First-principles data

crystal	symmetry	functional	E<sub>f</sub> [eV per atom]
lead tungsten telluride (PbWTe<sub>3</sub>)	P-1	r2SCAN+rVV10	-0.2